Task: estimate the HSE06 result for the PbF2 (110) surface (Fm-3m, no. 225) (PbF2 termination above PbF2, from the bulk band edges).
Answer: electron affinity χ 1.31 eV

Q: What does r2SCAN with HSE06 band edges give for Va(Te) in Zn2MoO7Te (P21, no. 4) (at the defect's most favorable μ limit) (remark: further charges may be stable)?
A: The formation energy at the VBM for charge state -4 is 16.83 eV.

Q: What does r2SCAN give for the (0001) surface of PuS (R-3m) (ending in half a plane of S over Pu)?
A: The E_vac − E_F is 4.44 eV.

Task: estimate the r2SCAN+rVV10 with HSE06 band edges result for V on Mg's site in Ba2MgBi2 (Cmc21).
Answer: (+/0) donor level above the valence band 0.19 eV, (+/0) donor level below the conduction band 0.77 eV, (0/−) acceptor level above the valence band 0.94 eV and (0/−) acceptor level below the conduction band 0.01 eV

Q: What does r2SCAN give for Hf and Si on each other's sites in Hf5Si4 (P41212) (charge: 0) (remark: ends as another defect, in which an exchanged atom lies far from the site that it was given)?
A: The close anti-site pair energy is 3.71 eV.

Task: estimate the r2SCAN+rVV10 with HSE06 band edges result for Va(In) in AlInAs2 (R3m, no. 160) (at the defect's most favorable μ limit) (remark: further charges may be stable).
Answer: formation energy at the VBM for charge state +3 2.23 eV, formation energy at the VBM for charge state +2 2.69 eV, formation energy at the VBM for charge state +1 2.36 eV, formation energy at the VBM for charge state 0 3.14 eV, formation energy at the VBM for charge state -1 3.39 eV and formation energy at the VBM for charge state -2 3.88 eV

Task: estimate the r2SCAN with HSE06 band edges result for HgCu2SiSe3S (Cm, no. 8).
Answer: p-type doping limit above the VBM 0.08 eV and n-type Fermi-level limit below the conduction band edge 0.29 eV

Task: estimate the r2SCAN result for the (102) surface of VMn2NiP2 (Pmc21) (ending in P over Mn).
Answer: E_vac − E_F 4.36 eV

Task: estimate the HSE06 result for the (100) surface of MgSO4 (Pnma) (ending in half a plane of Mg over 3 O, from the bulk band edges).
Answer: electron affinity χ 0.50 eV

Q: What does r2SCAN+rVV10 give for the CaBaGeS4 (010) surface (P21/m, no. 11) (a half-occupied layer of S termination above BaCaGeS2 and 2 S)?
A: The γ_surf is 0.44 J m⁻².

Q: What does r2SCAN with HSE06 band edges give for Va(Si) in diopside (MgCaSi2O6)?
A: The ZPL energy for hole capture by the -2 charge state is 3.93 eV, the lattice reorganization energy λ (h⁺ capture, initial q = -2) is 1.53 eV, the mean energy of the phonons coupled to hole capture by a centre of charge -2 is 63 meV, the lower-bound estimate of the Huang–Rhys parameter S for hole trapping in charge state -2 is 24.3, the classical energy barrier for hole capture by multiphonon emission at charge -2 is 0.94 eV and the PL peak position for radiative hole capture by the -2 charge state is 2.40 eV.

Task: estimate the r2SCAN result for the Au2Sc (001) surface (I4/mmm, no. 139) (Au termination above Sc).
Answer: E_vac − E_F 4.83 eV